compound	symmetry	case	method	remark	result
HfO2	P42/nmc	interstitial Co	DFT (r2SCAN)	this charge state isn't settled	Bader charge of the Co atom in charge state +7 1.70 e; Bader charge of the Co atom in charge state +6 1.57 e; Bader charge of the Co atom in charge state +5 1.36 e; Bader charge of the Co atom in charge state +3 1.36 e; Bader charge of the Co atom in charge state +2 1.22 e; Bader charge of the Co atom in charge state +1 0.83 e
α-As2Se3	-	Co_i	r2SCAN+rVV10	this charge state isn't settled	Bader charge of the Co atom in charge state +2 0.65 e
CoCl2(10-14) with one added CoCl2 unit	-	added Co atom (originally bonded to 4 Cl) carrying 2 CH3CN, surface unit cell of 1.49 nm²	r2SCAN+rVV10	-	q_Bader(Co) 1.30 e; Q_Bader(ligands, total) 0.10 e; Δz(Co), outward positive 0.73 Å; shortest bond distance from the Co atom to the surface 2.35 Å; number of surface bonds retained by the Co atom 3
Ga3AlP4	#215	Co_Al, alloy with ordered site occupancies	DFT (r2SCAN)	-	Bader charge of the Co atom in charge state +1 0.42 e; Bader charge of the Co atom in charge state 0 0.52 e; Bader charge of the Co atom in charge state -1 0.59 e; Bader charge of the Co atom in charge state -2 0.41 e
bare (100) facet of CoO	-	top Co atom (originally bonded to 5 O) carrying 1 Me2amd (the surface has 1 H on its O atoms; Me2amd = N,N'-dimethylacetamidinate), surface unit cell of 1.42 nm²	r2SCAN+rVV10	a state may be metastable	q_Bader(Co) 1.29 e; Q_Bader(ligands, total) -0.59 e; Δz(Co), outward positive 0.14 Å; shortest bond distance from the Co atom to the surface 2.11 Å; number of surface bonds retained by the Co atom 3
MgZnSe2	#115	Co_Zn, alloy with ordered site occupancies	r2SCAN+rVV10	-	Bader charge of the Co atom in charge state +1 0.92 e; Bader charge of the Co atom in charge state 0 0.86 e; Bader charge of the Co atom in charge state -1 0.54 e